formula; symmetry; theory; remark; result
monoclinic Ba2GeTe2Se2; P2_1/m; r2SCAN+rVV10; -; static permittivity that screens a point charge 12.5
CaAgBi2; P4/nmm; r2SCAN+rVV10; -; "density 8.80 g/cm³; energy above competing phases 43 meV/atom; cohesive energy 3.06 eV/atom; states at Fermi level 0.44 per eV per atom"
LiSrN; P42/mmc; r2SCAN+rVV10; -; formation energy -0.64 eV per atom
monoclinic CaTiGeO5; C2/c; r²SCAN; -; formation energy -2.86 eV per atom
monoclinic Pt5Ag6; C2/m; r²SCAN; -; bulk modulus 161 GPa
Ca3V4O13; C2/c; r²SCAN; -; volume 15.0 Å³ per atom
rhombohedral V2Mo2O11; R-3m; r2SCAN+rVV10; -; bulk modulus 67 GPa
monoclinic Sm2MgPdO6; P2_1/c; G0W0 with the Bethe-Salpeter equation (from r2SCAN); 4f levels left out; "calculated optical gap by G0W0 and the Bethe-Salpeter equation 2.55 eV; energy of the lowest direct exciton by G0W0 and the Bethe-Salpeter equation 2.55 eV; calculated binding energy of the exciton that the optical gap counts 1.05 eV"